Calculated properties

Crystal & Symmetry & System & Functional & Remark & Result \\
\hline
amorphous SiO$_{2}$ film surface with an areal OH density of 4.1/nm² & - & reaction OH* + tBuCOOH → O2CtBu* + H2O (tBuCOOH = pivalic acid), 1.45 nm² supercell & optB88-vdW//r2SCAN+rVV10 & not checked against measurements; one patch of a glass that a learned potential made; the slab has a lower form & reaction energy from the separated reactants to the adsorbed products -0.58 eV; ΔE$_{rxn}$ (separated reactants → separated products) -0.25 eV; product desorption energy 0.33 eV \\
the aqueous equilibrium [TiO(OH)3]⁻ + H2O ⇌ [TiO(OH)4]²⁻ + H⁺ & - & - & ωB97M-V/SMD//B3LYP-D4 with 12 explicit outer waters plus a DLPNO-CCSD(T) correction found without them & the same calculation in ωB97M-V/SMD missed its lab check; the method's mean absolute error on like measurements is 1.9 log units & acid dissociation constant (pKa) at 25 °C 10.1 \\
polar Pca2₁ phase of Hf$_{0.5}$Zr$_{0.5}$O$_{2}$ with 3.12 cat.% Ca and compensating vacancies on 1.56% of O sites & - & (111) film, equibiaxial strain -2%, one SQS realization, cell contents Zr$_{16}$Hf$_{15}$CaO$_{63}$ & DFT-PBEsol & not checked against measurements & tr(ε^S)/3 (static, relative) 23.6; static dielectric constant perpendicular to the film plane at constant strain 25.2; average ion-clamped dielectric constant ε$_{∞}$ 5.27; static dielectric tensor component ε$_{11}$ at fixed strain, with 1 along the long axis a 20.2; ε$_{b}$ at fixed strain (static) 24.7; static dielectric tensor component ε$_{33}$ at fixed strain, with 3 along the polar axis c 25.8 \\
gaseous RhI(CO)2 & - & name: dicarbonyliodorhodium & CCSD(T)//ωB97X-D3(BJ) & not checked against measurements & vertical ionisation energy (VIE) 8.82 eV; AIE 8.80 eV; electron affinity E(optimized neutral) − E(optimized anion) 2.44 eV \\
bare Ru(0001) surface & - & surface Ru atom (bonded to 9 Ru, and to C of the adsorbate; 0.1 Å above the adsorbate-free surface's top heavy atom) beside the adsorbed product of the step Me* → CH2* + H* (earlier: Me is adsorbed alone), coverage 0.99 × 10¹⁴ cm⁻² & RPBE ΔSCF on r2SCAN+rVV10 geometries & the product may have lower forms & Ru 3d5/2 core-electron binding energy (CEBE) from E$_{F}$ on a scale anchored to one measured line 279.77 eV; Ru 3d5/2 chemical shift referenced to the substrate's own Ru 3d5/2 line -0.23 eV \\
zinc-blende GaAs & - & tin incorporated on the gallium sublattice (SnGa), global-minimum configuration found for each charge state & DFT (r2SCAN) & - & Ω$_{rel}$ for q = +1 with E$_{F}$ at the valence-band maximum 12.7 Å³; relaxation volume in charge state +1 with the Fermi level at the conduction band minimum 30.5 Å³; biaxial strain coefficient of the formation energy ((001) plane, tensile strain positive) in charge state +1, Fermi energy at the valence-band maximum -66 meV/%; formation energy change per unit tensile strain under [110] uniaxial stress, q = +1, E$_{F}$ at the valence band maximum -32 meV/% \\
SiMe3F adsorbed on hydroxylated monoclinic HfO2(-111), with 2.3 terminal OH and 2.3 bridging OH per nm² & - & molecularly adsorbed at 0.76 per nm² & r2SCAN+rVV10 & at best metastable, as a reacted form is lower in r2SCAN+rVV10 & surface distortion energy 0.14 eV; adsorbate contribution to the deformation energy 0.10 eV; adsorbate-surface interaction energy E$_{int}$ at the adsorbed geometry -1.29 eV; nonlocal correlation contribution to the adsorption energy (dispersion) -0.39 eV \\
NO overlayer on Cu(111) & - & surface cell area 0.9 nm² & r2SCAN+rVV10//rev-vdW-DF2 & - & average adsorption energy per adsorbate at a coverage of 1.1 nm⁻² (negative if bound) -1.30 eV; average adsorption energy per adsorbate at a coverage of 4.4 nm⁻² (negative if bound) -1.36 eV; average adsorption energy per adsorbate at a coverage of 6.7 nm⁻² (negative if bound) -1.32 eV; average adsorption energy per adsorbate at a coverage of 8.9 nm⁻² (negative if bound) -1.32 eV; average adsorption energy per adsorbate at a coverage of 11.1 nm⁻² (negative if bound) -1.27 eV; average adsorption energy per adsorbate at a coverage of 13.3 nm⁻² (negative if bound) -1.21 eV \\
surface decomposition of SiCl$_{3}$F* to SiCl$_{3}$* + F* on the Si termination of tetragonal-phase WSi$_{2}$(112) & - & - & RPBE//rev-vdW-DF2 & a lower path, on which other bonds change too, may exist; only an estimate, as no saddle converged; the reactant is unbound in this method, so this means little & activation energy from the adsorbed reactant 1.14 eV \\
an isolated pair of neutral Nb and Ir atoms & - & lowest electronic state found, classical scattering by the repulsive part of the potential, by centre-of-mass energy & scalar-relativistic r2SCAN & not checked against measurements & diffusion cross section at 100 eV 4.79 Å²; diffusion cross section at 300 eV 3.27 Å²; diffusion cross section at 1000 eV 1.95 Å²; diffusion cross section at 3000 eV 1.09 Å² \\
rock-salt MgO & - & aluminum incorporated on the magnesium sublattice (AlMg), charge state +1, free-carrier scattering neglected & PBEsol (partly with r2SCAN force constants) + T-matrix and Boltzmann transport & the same calculation in r2SCAN missed its lab check on dopants that give free carriers; the defect's scattering is probably a little low & defect concentration giving Δκ$_{L}$/κ$_{L}$,0 = −10% at room temperature 1.2e+20 cm⁻³ \\
a free-standing (010) film of 6 cation layers cut from polar orthorhombic (Pca21) Hf0.5Zr0.5O2 & - & polar axis c, Hf and Zr in alternate planes, with 2 HCl taken up on each face per 27 Å² cell & r2SCAN+rVV10 & not checked against measurements & interlayer relaxation between cation layers 1 and 2 relative to the bulk (numbered from the surface, averaged over both faces) -1.9 %; interlayer relaxation between cation layers 2 and 3 relative to the bulk (numbered from the surface, averaged over both faces) 0.0 %; interlayer relaxation between cation layers 3 and 4 relative to the bulk (numbered from the surface, averaged over both faces) -0.5 % \\
gas-phase dissociative ionization e⁻ + Co(CO)(NO)(NCMe) → Co(NO)(NCMe) + CO⁺ + 2 e⁻ & - & NCMe: acetonitrile & ωB97M-V//ωB97X-D3(BJ) & not checked against measurements; spin-contaminated & thermochemical threshold at 0 K 15.24 eV \\
CH$_{2}$CH(a) → CH$_{2}$(a) + CH(a) on the cobalt (0001) surface & - & - & rev-vdW-DF2 & - & carbon–carbon distance in the transition structure (bond being broken) 1.92 Å; imaginary frequency of the transition state (magnitude, rigid slab) 505 cm-1; net QTAIM charge on the adsorbate in the transition state -0.78 e; ΔZPE‡ (forward) -0.09 eV \\
SiO$_{2}$ layer on Si$_{0.75}$Ge$_{0.25}$(110) strained to match silicon in-plane & - & Si dangling bond (backed by three Si, a centre of the Pb family) with added F near the interface, in the Si$_{0.75}$Ge$_{0.25}$, 0.8 Å away from interface 2 & DFT (r2SCAN) & one site in one model; the site was built around H, so may be tight; a lower structure may be missing; not checked against measurements & binding energy of F relative to a free F atom (positive if bound), charge state 0 before and after binding 5.51 eV; F BE w.r.t. isolated atom (Fermi level at Si$_{0.75}$Ge$_{0.25}$ VB maximum, positive = bound) 5.51 eV; E$_{bind}$(F) (isolated-atom reference, exothermic positive, E$_{F}$ at midgap of Si$_{0.75}$Ge$_{0.25}$) 5.51 eV; E$_{b}$ vs. free F atom (E$_{F}$ = E$_{c}$ of Si$_{0.75}$Ge$_{0.25}$, > 0 if bound) 5.51 eV \\
gas-phase reaction TiCp(OMe)3 + HF → TiF(OMe)3 + CpH & - & - & PBE0-D3(BJ) & not checked against measurements; the barrier from the reactants' complex may be much higher & enthalpy of activation at 298 K (one step, relative to separated reactants) 43.0 kJ/mol; ΔS$_{act}$ at 298 K, 1 bar (one step, reactants at infinite separation) -146 J/(mol K) \\
dissociation of adsorbed MoOF$_{4}$ into adsorbed MoF$_{4}$ and O on Mo(111) & - & - & harmonic transition-state theory on rev-vdW-DF2 & this method missed its lab check on barriers; it probably has a faster way to split; a reactant or product has no intact minimum; further bonds break past the saddle & log10 k$_{fwd}$ (s⁻¹) at 200 °C 4.9; log10 k$_{fwd}$ (s⁻¹) at 300 °C 6.4; log10 k$_{fwd}$ (s⁻¹) at 400 °C 7.4; log10 of the reaction probability per incident gas molecule at 300 °C 0.0 \\
two-atom system of uncharged Ag and Sn in free space & - & lowest-energy state found, ratio of the interatomic potential to the unscreened nuclear repulsion & scalar-relativistic r2SCAN & not checked against measurements & V(r)/[Z₁Z₂e²/(4πε₀r)] at a separation of 1.4 Å 0.00189; V(r)/[Z₁Z₂e²/(4πε₀r)] at a separation of 1.5 Å 0.00128; V(r)/[Z₁Z₂e²/(4πε₀r)] at a separation of 1.6 Å 0.000859; V(r)/[Z₁Z₂e²/(4πε₀r)] at a separation of 1.8 Å 0.000336; V(r)/[Z₁Z₂e²/(4πε₀r)] at a separation of 2 Å 7.29e-05; V(r)/[Z₁Z₂e²/(4πε₀r)] at a separation of 2.2 Å -5.71e-05 \\
amorphous ZrO2 & - & reaction Zr-O + H2O → Zr-OH + H-O of one molecule with one Zr-O bond, at one 1.96 Å bond picked for a low product, with the attacked Zr bonded to 6 O, and the leaving O to 2 Zr at an angle of 146° to the bond, in the product & r2SCAN+rVV10 & a learned potential made the glass; other bonds change too; the attacked bond doesn't fully break & Bader charge on Zr at the site of attack 2.66 e; Bader charge of the leaving oxygen -1.37 e; partial charge (Bader) on the molecule's O -1.35 e; net Bader charge on the transferring H 0.64 e \\
gas-phase reaction e + OsF$_{3}$ → OsF$_{2}$ + F⁺ + 2e & - & - & CCSD(T)//ωB97X-D3(BJ) & not checked against measurements & thermochemical threshold at 0 K 21.02 eV \\
wurtzite ZnO & P6$_{3}$mc & hydrogen interstitial defect paired with a vacancy on the oxygen sublattice ($\mathrm{H_{i}}$–$\mathrm{V_{O}}$), total spin moment of 0 μB in the +3 charge state and 1 μB in the +2 charge state, with a metastable structure in the +3 charge state & hybrid DFT (HSE06) & one charge is never the lowest (negative U); the pair isn't bound at some charges; one vibration describes it poorly; from an extrapolated curve; such values missed their lab check & electron–phonon coupling strength (Huang–Rhys factor) in charge state +2, from the geometry of charge state +3 63 \\
fcc Au Σ7 (321)[$\bar{1}$11] symmetrical tilt boundary containing Tl & - & replacing Au at the most compressed boundary site, coverage of one solute atom per 0.95 nm² & DFT (r2SCAN) & this method missed its lab check & segregation energy ΔE$_{seg}$ from a bulk Au substitutional site (negative if bound) -0.05 eV \\
amorphous Si3N4 with 4.3 NH2 and 4.3 NH per nm² & - & PH3 adsorbed, 1.16 nm² cell & r2SCAN+rVV10 & not checked against measurements; one patch of a glass that a learned potential made; the slab has a lower form & molecular E$_{ads}$, negative for exothermic adsorption -0.34 eV \\
RhH(PF$_{3}$)$_{2}$(a) → RhH(PF$_{3}$)(a) + PF$_{3}$(a) on the rhodium (111) surface & - & - & rev-vdW-DF2 & - & r(Rh···F) of the scissile bond in the transition structure 2.73 Å; imaginary frequency of the transition state (magnitude, rigid slab) 36 cm-1; net QTAIM charge on the adsorbate in the transition state 0.01 e; ΔZPE‡ (forward) -0.04 eV \\